Within RPBE on r²SCAN geometries, Hf on Ti's site in TiC (Fm-3m) (rich limits set by the pure elements or spontaneous vacancies, ignoring other compounds) (remark: not checked against measurements) is found to have a solution energy of Hf under Ti-rich conditions, relative to bulk Hf of -1.00 eV and a solution energy of Hf under C-rich conditions, relative to bulk Hf of -1.50 eV.

Within r²SCAN+rVV10 on r²SCAN geometries, an added Al atom in a-GeSe₂ (charge +1, Fermi level at the gap centre, ⟨lowest-energy site⟩ averaged over the simulation cells) (remark: not checked against measurements; a learned potential made the glass; the guest binds to a flaw of the glass in some cells) is found to have a solution energy relative to bulk Al of -1.74 eV and a solution energy with a gas-phase Al atom as reference of -5.48 eV.

Within rev-vdW-DF2 on r²SCAN+rVV10 geometries, one Ar atom in amorphous phase of GeO₂ (most stable site in a single supercell, center 3.25 Å from the nearest unperturbed host atom, shortest guest–host distance d(Ar–O) = 3.29 Å) (remark: not checked against measurements; a learned potential made the glass) is found to have a solution energy (relative to the free gas, negative if bound) of -0.25 eV.

Sc replacing Ti (Sc_Ti) in hexagonal AlCTi₂ (P6₃/mmc, hexagonal) was studied in RPBE on r²SCAN geometries (remark: not checked against measurements), where its solution energy of Sc relative to bulk Sc and bulk Ti equals 0.74 eV.